{"formula": "triclinic C₁₃H₁₀CdFNO₅ (011)", "sg": "P-1", "case": "top layer H, then CH₂", "xc": "r2SCAN+rVV10", "average surface stress (fxx + fyy)/2 (positive in tension) [N/m]": 0.1}
{"formula": "tetragonal Pd₄Sb (121)", "sg": "I4/m", "case": "top layer Pd₄Sb, then Pd₄Sb", "xc": "r²SCAN", "average surface stress (fxx + fyy)/2 (positive in tension) [N/m]": 2.4}
{"formula": "L12 Ni₃Ge (110)", "case": "top layer a half layer of Ni, then NiGe", "xc": "r²SCAN", "average surface stress (fxx + fyy)/2 (positive in tension) [N/m]": 1.8}
{"formula": "rhombohedral Mn₃NiCu₂O₈ (10-11)", "sg": "R-3m", "case": "top layer a half layer of Mn, then Cu", "xc": "r²SCAN", "average surface stress (fxx + fyy)/2 (positive in tension) [N/m]": -0.9}
{"formula": "tetragonal Ca₅TeSe₄ (001)", "sg": "I4/m", "case": "top layer Ca₅TeSe₄, then Ca₅TeSe₄", "xc": "r2SCAN+rVV10", "average surface stress (fxx + fyy)/2 (positive in tension) [N/m]": 0.9}
{"formula": "orthorhombic La₄PSe₃ (110)", "sg": "Cmmm", "case": "top layer a half layer of Se, then 2 La", "xc": "r2SCAN+rVV10", "average surface stress (fxx + fyy)/2 (positive in tension) [N/m]": 0.4}
{"formula": "Co3Si", "sg": "P63/mmc", "case": "(10-11) surface, ending in CoSi over 2 Co", "xc": "r²SCAN", "average surface stress (fxx + fyy)/2 (positive in tension) [N/m]": 1.7}
{"formula": "CsKMo3O10", "sg": "P-1", "case": "(011) surface, ending in O over O and CsO", "xc": "r²SCAN", "average surface stress (fxx + fyy)/2 (positive in tension) [N/m]": 0.2}
{"formula": "rhombohedral DyNaSe₂ (10-14)", "sg": "R-3m", "case": "top layer DyNaSe2, then DyNaSe2", "xc": "r2SCAN+rVV10", "remark": "4f levels left out", "average surface stress (fxx + fyy)/2 (positive in tension) [N/m]": 0.6}
{"formula": "C12H6KN4O2S", "sg": "P21/m", "case": "(001) surface, ending in H over H and C", "xc": "r2SCAN+rVV10", "average surface stress (fxx + fyy)/2 (positive in tension) [N/m]": 0.0}
{"formula": "Gd2S3-type yttrium oxide (101)", "case": "top layer Y, then O", "xc": "r²SCAN", "average surface stress (fxx + fyy)/2 (positive in tension) [N/m]": -0.9}
{"formula": "A15 V₃Sb (110)", "case": "top layer a half layer of Sb, then V", "xc": "r²SCAN", "average surface stress (fxx + fyy)/2 (positive in tension) [N/m]": 3.7}